Simulation summary

the reaction MoH2Cp2* → MoHCp2* + H* on Si-terminated tetragonal MoSi2(112) precovered with 4.8 I per nm², 1.65 nm² cell by RPBE//rev-vdW-DF2 (remark: the surface itself rearranges; the layer rearranges into a higher form than its reference, and a lower one may exist; the clean surface was searched harder than the layer) → energy of the transition state less that on the clean surface, both relative to the gas 2.19 eV
elementary step Ru(acac)2(CO)2(ads) → Ru(CH3C(O)CHC(CH2)O)(acac)(CO)2(ads) + H(ads) on CH3-precovered Ru(10-15) (4.1 CH3/nm²), 1.69 nm² cell, acac: acetylacetonate by RPBE//rev-vdW-DF2 (remark: it binds differently on the clean surface) → energy of the transition state less that on the clean surface, both relative to the gas 2.24 eV